ZnPt14Mo in P4/mmm, #123 by DFT-r2SCAN → nearest neighbours (Mo–Pt) 2.73 Å, nearest neighbours (Pt–Pt) 2.74 Å, nearest neighbours (Pt–Zn) 2.75 Å
C4H12CuN2O6 in C2/c, #15 by r²SCAN+rVV10 → nearest neighbours (H–O) 0.99 Å, nearest neighbours (N–H) 1.02 Å, nearest neighbours (H–C) 1.09 Å, nearest neighbours (C–O) 1.26 Å, nearest neighbours (N–Cu) 1.97 Å
Ga3Fe in P4_2/mnm, #136 by DFT-r2SCAN → nearest neighbours (Fe–Ga) 2.33 Å
Au9Pd3Ca2 in C222, #21 by DFT-r2SCAN → nearest neighbours (Pd–Au) 2.71 Å, nearest neighbours (Pd–Pd) 2.71 Å, nearest neighbours (Au–Au) 2.78 Å, nearest neighbours (Ca–Au) 2.94 Å
Au5Pd6V in Immm, #71 by DFT-r2SCAN → nearest neighbours (Pd–Au) 2.74 Å, nearest neighbours (V–Pd) 2.75 Å
RhRu2La4 in Fdd2, #43 by DFT-r2SCAN → nearest neighbours (La–Ru) 2.49 Å, nearest neighbours (La–Rh) 2.90 Å
InAu5Mg4 in P4/mmm, #123 by DFT-r2SCAN → nearest neighbours (Mg–Au) 2.80 Å, nearest neighbours (Au–In) 3.00 Å
Ga4AuPd2 in C2/m, #12 by DFT-r2SCAN → nearest neighbours (Pd–Ga) 2.53 Å, nearest neighbours (Au–Ga) 2.67 Å
K2SiO2(OH)2·5H2O in P2_1, #4 by r²SCAN+rVV10 → nearest neighbours (H–O) 0.97 Å, nearest neighbours (Si–O) 1.61 Å, nearest neighbours (K–O) 2.63 Å
In2Au2Ba in I4/mmm, #139 by DFT-r2SCAN → nearest neighbours (Au–Au) 2.83 Å, nearest neighbours (Au–In) 2.84 Å, nearest neighbours (Ba–Au) 3.57 Å
PbBaTeO6 in P312, #149 by DFT-r2SCAN → nearest neighbours (Te–O) 1.94 Å, nearest neighbours (Pb–O) 2.18 Å, nearest neighbours (Ba–O) 2.72 Å
Cs2NaP7 in P21/c by r²SCAN+rVV10 → nearest neighbours (P–P) 2.13 Å, nearest neighbours (Na–P) 2.89 Å, nearest neighbours (Cs–P) 3.52 Å
Zr6NiBr15 in Im-3m, #229 by r²SCAN+rVV10 → nearest neighbours (Ni–Zr) 2.51 Å, nearest neighbours (Zr–Br) 2.68 Å
Ti5Ni2 in C2/c by DFT-r2SCAN → nearest neighbours (Ti–Ni) 2.28 Å
CuIrLa2 in P2_1/m, #11 by DFT-r2SCAN → nearest neighbours (Ir–Cu) 2.79 Å, nearest neighbours (La–Ir) 2.98 Å
Al2Mg10Ba in Fmmm, #69 by DFT-r2SCAN → nearest neighbours (Mg–Al) 2.92 Å, nearest neighbours (Mg–Mg) 2.92 Å, nearest neighbours (Ba–Mg) 3.65 Å
Zn2Pt3Ni in P4/mmm, #123 by DFT-r2SCAN → nearest neighbours (Ni–Pt) 2.59 Å, nearest neighbours (Pt–Zn) 2.62 Å
Y3AgCd3Ga2 in P-62m by DFT-r2SCAN → nearest neighbours (Cd–Ga) 2.79 Å, nearest neighbours (Ag–Cd) 2.84 Å, nearest neighbours (Y–Ag) 3.07 Å
HgCuNa2Br6 in P1, #1 by r²SCAN+U+rVV10 → nearest neighbours (Cu–Br) 2.43 Å, nearest neighbours (Hg–Br) 2.51 Å, nearest neighbours (Na–Br) 2.85 Å
TlBH4 in Imm2, #44 by DFT-r2SCAN → nearest neighbours (B–H) 1.23 Å, nearest neighbours (Tl–H) 2.65 Å
Zn2Ir4ZrMg in P4/mmm, #123 by DFT-r2SCAN → nearest neighbours (Ir–Zn) 2.65 Å, nearest neighbours (Mg–Ir) 2.65 Å, nearest neighbours (Zr–Ir) 2.71 Å
Np2OCl8 in Immm, #71 by r²SCAN+rVV10 → nearest neighbours (Np–O) 2.03 Å, nearest neighbours (Np–Cl) 2.46 Å
Sc2O2Se in Fddd, #70 by DFT-r2SCAN → nearest neighbours (Sc–O) 2.09 Å, nearest neighbours (Sc–Se) 2.82 Å
AuRh4Ti3 in R-3m, #166 by DFT-r2SCAN → nearest neighbours (Ti–Rh) 2.44 Å, nearest neighbours (Rh–Au) 2.78 Å